First-principles data

CoCuYBaO5 (P4/nmm) was studied in HSE06, where its calculated least direct gap equals 2.77 eV.

NpBrClF (R3m) was studied in r2SCAN+rVV10, where its magnetisation equals 0.48 T.

FeHfBC (P4/nmm) was studied in r²SCAN, where its net moment equals 0.00 μB per atom.

LaH(CN2) (P21/m) was studied in r²SCAN, where its electron density of states mass equals 3.3 m_e, its effective density of conduction states at 300 K equals 1.5e+20 per cm³, its distance to the next conduction band equals 0.13 eV, its hole mass equals 1.3 m_e, its hole density of states mass equals 2.1 m_e and its effective density of valence states at 300 K equals 7.7e+19 per cm³.

Within r2SCAN+rVV10 shifted to the HSE06 gap, TbSmTl2S4 (P2/m) is found to have a refractive index at long wavelengths of 2.59, an electronic permittivity of 6.68, a refractive index at 589 nm of 2.77, a birefringence at long wavelengths of 0.059, a birefringence at 589 nm of 0.074 and an onset of direct absorption at 1 per μm of 3.12 eV.

Within r2SCAN+rVV10, TlFr4SbCl12 (P4/mmm) is found to have a quadrupole coupling size (Sb) of 11.0 MHz and a highest NQR line (Sb) of 3.29 MHz.

Zn5Hf4Sc (P4/mmm) was studied in r²SCAN, where its mean interband ε2 from 800 to 2500 nm equals 26.

C8H10Br2MnN4O2 (C2/c) was studied in r2SCAN+rVV10, where its mean Bader charge (Mn) equals 1.44 e, its mean Bader charge (C) equals 0.59 e, its mean Bader charge (O) equals -1.21 e, its mean Bader charge (N) equals -1.35 e, its mean Bader charge (H) equals 0.31 e and its mean Bader charge (Br) equals -0.71 e.